DFT results

According to rev-vdW-DF2, the (11-20) surface of TiNb2N3 (space group P-6m2) (8.7 Å film) (remark: doubtful: it includes the strain energy of another functional's geometry) has a surface energy of 3.14 J/m². At the DFT (LDA) level, a (001)-oriented surface of Ga₂Sr₅ (space group C2/c) (12.1 Å thick layer) (remark: doubtful: it includes the strain energy of another functional's geometry) shows a surface energy of 0.76 J/m². According to SCAN, the (010) surface of Ag2SiTe3 (space group Imm2) (12.9 Å film) (remark: doubtful: it includes the strain energy of another functional's geometry) has a surface energy of 0.20 J/m². At the N12 level, a (100)-oriented surface of Sc₅AsSe₅ (space group C2/m) (5.7 Å thick layer) (remark: doubtful: it includes the strain energy of another functional's geometry) shows a surface energy of 1.27 J/m². According to DFT-HSE06, a (110)-oriented surface of ordered Ta₂W₀.₅Mo₂.₅ (space group P4/mmm) (9.0 Å thick layer) (remark: doubtful: it includes the strain energy of another functional's geometry) has a surface energy of 3.10 J/m². According to PET-OMat-S (machine-learned potential), a (001)-oriented surface of iron dititanate (FeTi₂O₅) (space group Cmcm) (5.0 Å thick layer) has a surface energy of 1.07 J/m². At the DFT-PBEsol level, a (110)-oriented surface of Au₂Ni (space group I4/mmm) (6.0 Å thick layer) shows a surface energy of 1.58 J/m². According to r²SCAN+rVV10, the (110) surface of Co2PtNi2Al5 (space group P4/mmm) (6.0 Å film) has a surface energy of 2.21 J/m². According to DFT-PBEsol, a (10-10)-oriented surface of ordered CaMg₁.₅Zn₀.₅ (space group P6₃/mmc) (10.6 Å thick layer) has a surface energy of 0.75 J/m². According to HISS, the (110) surface of Zr2RuZn (space group P4/mmm) (11.5 Å film) (remark: doubtful: it includes the strain energy of another functional's geometry) has a surface energy of 2.01 J/m². At the MACE-MPA-0 (machine-learned potential) level, a (100)-oriented surface of Ga₃PtMg (space group I4mm) (5.7 Å thick layer) shows a surface energy of 0.75 J/m². According to MACE-MPA-0 (machine-learned potential), a (001)-oriented surface of perovskite GaLuO₃ (10.3 Å thick layer) has a surface energy of 1.41 J/m². According to MACE-MPA-0 (machine-learned potential), a (110)-oriented surface of Ni₂V₃ (space group I4/mmm) (5.3 Å thick layer) has a surface energy of 2.57 J/m². According to PET-OMAD-S (machine-learned potential), a (100)-oriented surface of AuV₂S₄ (space group Imm2) (4.7 Å thick layer) has a surface energy of 1.10 J/m². According to HSE12, a (110)-oriented surface of InZnLa₂ (space group P4/mmm) (5.3 Å thick layer) (remark: doubtful: it includes the strain energy of another functional's geometry) has a surface energy of 0.88 J/m². According to SevenNet-l3i5 (machine-learned potential), a (11-20)-oriented surface of AlPt₂Y (space group R-3m) (6.5 Å thick layer) has a surface energy of 1.18 J/m². At the BLYP level, a (100)-oriented surface of SrBaSi (space group Pnma) (16.8 Å thick layer) shows a surface energy of 0.35 J/m². At the rev-vdW-DF2 level, a (10-11)-oriented surface of Sr₄S₃ (space group R-3m) (7.3 Å thick layer) (remark: doubtful: it includes the strain energy of another functional's geometry) shows a surface energy of 0.92 J/m². At the DFT-r2SCAN level, a (001)-oriented surface of MoTiSi (space group Pnma) (4.0 Å thick layer) shows a surface energy of 2.58 J/m². At the DFT-PBEsol level, a (100)-oriented surface of MgRb₂HF₃ (space group Immm) (8.1 Å thick layer) shows a surface energy of 0.35 J/m². At the DFT-PBEsol level, a (101)-oriented surface of scheelite-type calcium molybdate (space group I4₁/a) (4.7 Å thick layer) shows a surface energy of 0.46 J/m². At the PET-MAD-S 1.6 (machine-learned potential) level, a (10-11)-oriented surface of D019 trititanium aluminide (6.7 Å thick layer) shows a surface energy of 2.38 J/m². At the PET-OMat-S (machine-learned potential) level, a (11-20)-oriented surface of Hf₄GeC₂P (space group P-6m2) (8.3 Å thick layer) shows a surface energy of 2.13 J/m². According to DFT-HSE06, a (101)-oriented surface of rubidium hexachlorotellurate (Rb₂TeCl₆) (space group I4/m) (17.7 Å thick layer) has a surface energy of 0.05 J/m².